DFT results

With G0W0 from r2SCAN, we obtain for B₄S₇Sn (Pmn2₁) a computed difference between the direct and fundamental G0W0 band gaps without excitonic effects of 0.24 eV.
Calculations on Ag2Mg2TeO6 (C2/m) with G0W0 from r2SCAN yield a computed difference between the direct and fundamental G0W0 band gaps without excitonic effects of 0.20 eV.
With G0W0 from r2SCAN, we obtain for Cl₂DyH (P6₃/mmc) (remark: 4f levels left out) a computed difference between the direct and fundamental G0W0 band gaps without excitonic effects of 0.00 eV.
With G0W0 from r2SCAN, we obtain for TlZnAsO4 (P21) a computed difference between the direct and fundamental G0W0 band gaps without excitonic effects of 0.14 eV.
Calculations on Al₄C₂SSe (P3m1) with G0W0 from r2SCAN yield a computed difference between the direct and fundamental G0W0 band gaps without excitonic effects of 0.64 eV.
With G0W0 from r2SCAN, we obtain for Ca2AuTaO6 (P21/m) a computed difference between the direct and fundamental G0W0 band gaps without excitonic effects of 0.13 eV.
Calculations on BaMg₂Sb₂ (P3̄m1) with G0W0 from r2SCAN yield a computed difference between the direct and fundamental G0W0 band gaps without excitonic effects of 0.71 eV.
With G0W0 from r2SCAN, we obtain for CaO₄Sn₂ (Imma) a computed difference between the direct and fundamental G0W0 band gaps without excitonic effects of 0.18 eV.